Calculated properties

second intermediate in the aqueous cleavage of the Si-F bond of Si(OH)3-F by water (helped by F⁻), 3 further explicit waters, etchant at 1 mol/L, associative path; at this point: adduct
functional: B3LYP-D4/C-PCM
silicon–fluorine separation along the bond to the leaving group: 1.753 angstrom

fourth transition state in the aqueous cleavage of the Si-F bond of SiF3-F by NH3, 3 further explicit waters, etchant at 1 mol/L, associative path; at this point: Si-F breaks and 3 H transfers
functional: B3LYP-D4/C-PCM
silicon–fluorine separation along the bond to the leaving group: 2.388 angstrom
imaginary frequency magnitude: 88 cm-1

first-order saddle point on the gas-phase ligand-exchange pathway from SiF4 + AlH3 to SiHF3 + AlH2F, reaction path with 2S+1 = 1
functional: ωB97X-D3(BJ)
distance between the Si and F atoms of the bond being broken: 1.80 angstrom
bond order (Mayer) of the Si–F bond undergoing cleavage: 0.63
distance between the Al and H atoms of the bond being broken: 1.73 angstrom
bond order (Mayer) of the Al–H bond undergoing cleavage: 0.44
distance between the Si and H atoms of the bond being made: 1.64 angstrom
BO_Mayer(Si–H) of the forming bond: 0.52

the second transition state in the aqueous cleavage of the Si-F bond of Si(OSiH3)3-F (a cluster model of fluorinated SiO2) by water (helped by H3PO4), 3 further explicit waters, etchant at 1 mol/L, associative path; at this point: H transfer
functional: B3LYP-D4/C-PCM
silicon–fluorine separation along the bond to the leaving group: 1.713 angstrom
imaginary frequency magnitude: 597 cm-1

gaseous SiF(OMe)2⁻, singlet, anion of: fluorodimethoxosilicon
functional: ωB97X-D3(BJ)
internuclear separation R(Si–F): 1.702 angstrom
minimum Si–O distance between central atom and ligand: 1.713 angstrom
maximum Si–O distance (central atom to ligand): 1.743 angstrom
minimum bond angle θ(F–Si–O): 97 °
maximum F–Si–O valence angle: 99 °
angle O-Si-O: 97 °

gaseous SiF3(OSiH3)⁺, doublet, cation of: trifluoro(siloxy)silane
functional: ωB97X-D3(BJ)
centre-to-ligand Si–F distance: 1.555 angstrom
centre-to-ligand Si–O distance: 1.662 angstrom
smallest F-Si-F angle (at the central atom): 112 degrees
largest F-Si-F angle (at the central atom): 113 degrees
smallest F-Si-O angle (at the central atom): 106 degrees
largest F-Si-O angle (at the central atom): 107 degrees

gaseous SiF(OMe)3
functional: PBE0-D3(BJ)
Si-F bond length (central atom to ligand): 1.598 angstrom
Si-O bond length (central atom to ligand): 1.613 angstrom
intrinsic atomic orbital charge on the central Si: 1.91 e
QTAIM atomic charge q(Si) at the central atom: 3.29 e

the reactant complex of the gas-phase ligand exchange NbF5 + SiH(CH3)3 → NbHF4 + SiF(CH3)3, singlet
functional: ωB97X-D3(BJ)
Si-F internuclear distance for the bond formed in going from reactants to products: 3.12 angstrom
Mayer bond order for the silicon–fluorine bond established in the course of the reaction: 0.00